Calculated properties

Within MACE-MPA-0 (machine-learned potential), a TiVSi4(110) slab (F222) (4.1 Å film) is found to have a surface energy σ of 1.81 J m⁻².

an alpha-GeTe(11-20) slab (6.2 Å film) was studied in PBEsol, where its surface energy σ equals 0.46 J m⁻².

Within MACE-MPA-0 (machine-learned potential), a TiVO4(010) slab (Cmmm) (13.2 Å film) is found to have a surface energy σ of 0.33 J m⁻².

a MgZnO2(11-20) slab (R-3m) (9.1 Å film) was studied in rSCAN (remark: doubtful: it includes the strain energy of another functional's geometry), where its surface energy σ equals 2.03 J m⁻².

The (110) surface of WP2 (C2/m) (8.7 Å film) was studied in PBEsol, where its surface energy σ equals 1.60 J m⁻².

Within PET-OMat-S (machine-learned potential), a Pd6GeSi2(10-10) slab (P-62m) (11.3 Å film) is found to have a surface energy σ of 1.33 J m⁻².

The (100) surface of RuAsN (Pmn21) (4.2 Å film) was studied in PBEsol, where its surface energy σ equals 1.70 J m⁻².

a hexagonal MoP(11-20) slab (9.6 Å film) was studied in MS2 (remark: doubtful: it includes the strain energy of another functional's geometry), where its surface energy σ equals 2.64 J m⁻².

Within PET-MAD-S 1.6 (machine-learned potential), a CaGaN(100) slab (P4/nmm) (7.1 Å film) is found to have a surface energy σ of 1.12 J m⁻².

a ThOs2Si2(100) slab (I4/mmm) (8.4 Å film) was studied in r2SCAN+SOC (remark: doubtful: it includes the strain energy of another functional's geometry), where its surface energy σ equals 2.38 J m⁻².

Within PBE, a LiAg2(0001) slab (P-3m1) (13.7 Å film) is found to have a surface energy σ of 0.57 J m⁻².

an orthorhombic MnP(001) slab (Pnma) (11.7 Å film) was studied in PBEsol (remark: doubtful: it includes the strain energy of another functional's geometry), where its surface energy σ equals 2.38 J m⁻².

Within PET-OMat-S (machine-learned potential), a PdNiGe2(010) slab (P21/m) (3.6 Å film) is found to have a surface energy σ of 0.91 J m⁻².

The (001) surface of CoPdSi2 (P21) (13.8 Å film) was studied in r²SCAN (remark: doubtful: it includes the strain energy of another functional's geometry), where its surface energy σ equals 1.23 J m⁻².

The (11-20) surface of GaAlNP (P3m1) (6.9 Å film) was studied in SevenNet-l3i5 (machine-learned potential), where its surface energy σ equals 0.27 J m⁻².

Within revPBE+SOC, the (11-20) surface of nickeline (NiAs) (P63/mmc) (3.6 Å film) (remark: doubtful: it includes the strain energy of another functional's geometry) is found to have a surface energy σ of 0.40 J m⁻².